DFT results

DFT-r2SCAN run on Sr2In2O5(20-1) (space group C2/m), terminated by half a plane of O, with Sr beneath, from the bulk band edges finished: EA = 1.23 eV
DFT-HSE06 run on Ba2TiSe4 (space group P21/m), (010) surface, ending in Se over Ba2TiSe2, from the bulk band edges finished: EA = 3.41 eV
DFT-r2SCAN run on Cu2InAlSe3S(01-1) (space group P1), Cu-terminated, with S beneath, from the bulk band edges finished: EA = 4.55 eV
DFT-r2SCAN run on AgRuO3(01-12) (space group R-3), O-terminated, with Ru beneath, from the bulk band edges finished: EA = 5.52 eV
DFT-r2SCAN run on Sm3Ir2Si2(100) (space group Cmcm), Sm3Ir2Si2-terminated, with Sm3Ir2Si2 beneath finished: azimuthally averaged tensile surface stress = 3.1 N/m
r²SCAN+rVV10 run on C2H2AgClN2S2(010) (space group P2_12_12_1), H-terminated, with S, N and C beneath finished: surface energy per unit area = 0.33 J/m²
DFT-r2SCAN run on CuBSeS (space group Cc), hole self-trapping (remark: no self-trapped carrier was found) finished: stabilisation energy of the self-trapped state = 0.00 eV
DFT-r2SCAN run on Y10Sn3Sb3(0001) (space group P-62m), terminated by half a plane of Y, with Y3Sb3 beneath finished: E_vac − EF = 2.82 eV